Compound & Symmetry & Functional & Remark & Mixing energy relative to HfSnS₄ and HfSnSe₄ in the P3m1 structure [meV/atom] \\
\hline
HfSnSe2S2 & Cm & HSE & doubtful: it includes the strain energy of another functional's geometry & 4.042 \\